Simulation summary

The reaction O-H* + SiMe(NMe2)3 → O-SiMe(NMe2)2* + HNMe2 (first ligand exchange) on amorphous SiO2 with 4.1 OH per nm² (1.45 nm² cell) was studied in HSE06-D3(BJ)//r²SCAN+rVV10 (remark: not checked against measurements; one patch of a glass that a learned potential made), where its pre-reaction adsorption energy (negative = energetically favorable) equals -1.35 eV, its overall reaction energy ΔE (isolated reactants → isolated products) equals -1.51 eV, its relative energy of the adsorbed product state before desorption (separated reactants = 0) equals -1.98 eV and its desorption energy of the gas-phase product equals 0.47 eV.